Simulation summary

C20H24BrNO3 [P1]; r2SCAN+rVV10; mean Bader basin volume (C) 9.1 Å³; mean Bader basin volume (H) 6.8 Å³; mean Bader basin volume (O) 15.9 Å³; mean Bader basin volume (N) 16.6 Å³; mean Bader basin volume (Br) 37.1 Å³
VWFe2 [P4/mmm, #123]; r²SCAN; mean Bader basin volume (V) 10.4 Å³; mean Bader basin volume (W) 16.4 Å³; mean Bader basin volume (Fe) 12.9 Å³
Nb2Pt9Zn [P4/mmm, #123]; r²SCAN; mean Bader basin volume (Nb) 11.5 Å³; mean Bader basin volume (Pt) 16.8 Å³; mean Bader basin volume (Zn) 10.4 Å³
Fe2PuCl8 [C2/m, #12]; r2SCAN+U+rVV10; mean Bader basin volume (Fe) 12.7 Å³; mean Bader basin volume (Pu) 18.7 Å³; mean Bader basin volume (Cl) 31.3 Å³
HfZrCo [Fddd, #70]; r²SCAN; mean Bader basin volume (Hf) 18.5 Å³; mean Bader basin volume (Zr) 16.9 Å³; mean Bader basin volume (Co) 19.0 Å³
Ti3Rh2 [P4/mmm, #123]; r²SCAN; mean Bader basin volume (Ti) 11.7 Å³; mean Bader basin volume (Rh) 20.3 Å³
ScMgZn3 [Cmcm, #63]; r²SCAN; mean Bader basin volume (Sc) 11.9 Å³; mean Bader basin volume (Mg) 7.3 Å³; mean Bader basin volume (Zn) 22.5 Å³
Sc5CuZn4 [P4/mmm, #123]; r²SCAN; mean Bader basin volume (Sc) 12.1 Å³; mean Bader basin volume (Cu) 23.3 Å³; mean Bader basin volume (Zn) 24.4 Å³
C6H15F4NS [P-1]; r2SCAN+rVV10; mean Bader basin volume (C) 8.4 Å³; mean Bader basin volume (H) 6.3 Å³; mean Bader basin volume (N) 8.3 Å³; mean Bader basin volume (S) 9.7 Å³; mean Bader basin volume (F) 14.1 Å³
K2Zr(NH2)6 [R-3c, #167]; r²SCAN; mean Bader basin volume (K) 19.6 Å³; mean Bader basin volume (Zr) 10.8 Å³; mean Bader basin volume (N) 17.3 Å³; mean Bader basin volume (H) 3.8 Å³
C11H12CoN2O4 [P-1, #2]; r2SCAN+rVV10; mean Bader basin volume (N) 13.3 Å³; mean Bader basin volume (H) 6.4 Å³; mean Bader basin volume (Co) 9.9 Å³; mean Bader basin volume (C) 8.3 Å³; mean Bader basin volume (O) 15.0 Å³
Ce8CoGa3 [P63mc, #186]; r²SCAN; mean Bader basin volume (Ce) 24.2 Å³; mean Bader basin volume (Co) 20.4 Å³; mean Bader basin volume (Ga) 28.3 Å³
La2CdO2S2 [P42/nmc]; r²SCAN; mean Bader basin volume (La) 19.6 Å³; mean Bader basin volume (Cd) 20.3 Å³; mean Bader basin volume (O) 12.9 Å³; mean Bader basin volume (S) 30.0 Å³
La2Rh3Ir3B4 [P2/m, #10]; r²SCAN; mean Bader basin volume (La) 18.1 Å³; mean Bader basin volume (Rh) 15.5 Å³; mean Bader basin volume (Ir) 17.3 Å³; mean Bader basin volume (B) 7.7 Å³
SrLaAuS3 [Cmcm, #63]; r²SCAN; mean Bader basin volume (Sr) 19.4 Å³; mean Bader basin volume (La) 20.4 Å³; mean Bader basin volume (Au) 22.8 Å³; mean Bader basin volume (S) 28.6 Å³
RbTl4I5 [Immm, #71]; r2SCAN+rVV10; mean Bader basin volume (Rb) 29.4 Å³; mean Bader basin volume (Tl) 34.2 Å³; mean Bader basin volume (I) 53.1 Å³
Sc4In [I4/m]; r²SCAN; mean Bader basin volume (Sc) 19.0 Å³; mean Bader basin volume (In) 39.6 Å³
Y2Fe6Co6P7 [P-6, #174]; r²SCAN; mean Bader basin volume (Y) 13.0 Å³; mean Bader basin volume (Fe) 10.3 Å³; mean Bader basin volume (Co) 10.6 Å³; mean Bader basin volume (P) 14.3 Å³
InSnP14 [Pnma, #62]; r²SCAN; mean Bader basin volume (In) 23.0 Å³; mean Bader basin volume (Sn) 28.1 Å³; mean Bader basin volume (P) 22.0 Å³
In2TiTa2Se6 [C2/m, #12]; r2SCAN+rVV10; mean Bader basin volume (In) 30.5 Å³; mean Bader basin volume (Ti) 9.8 Å³; mean Bader basin volume (Ta) 14.1 Å³; mean Bader basin volume (Se) 28.4 Å³
K2Ag [P6/mmm, #191]; r²SCAN; mean Bader basin volume (K) 26.6 Å³; mean Bader basin volume (Ag) 60.5 Å³
V2Rh3Zn [P4/mmm]; r²SCAN; mean Bader basin volume (V) 9.5 Å³; mean Bader basin volume (Rh) 17.0 Å³; mean Bader basin volume (Zn) 11.1 Å³
C15H15ClF3NO3S [P-1, #2]; r2SCAN+rVV10; mean Bader basin volume (F) 14.8 Å³
Cs2LiCdSb2 [Ibam, #72]; r2SCAN+rVV10; mean Bader basin volume (Cs) 41.4 Å³; mean Bader basin volume (Li) 4.3 Å³; mean Bader basin volume (Cd) 24.0 Å³; mean Bader basin volume (Sb) 51.4 Å³